Computed values

Formula  Symmetry  Theory  Remark  Energy of mixing ΔE_mix (reference states: PbSe and CdSe, both in space group Fm-3m) [meV/atom]
Cd3PbSe4  Pm-3m  DFT (LDA)  doubtful: it includes the strain energy of another functional's geometry  39.12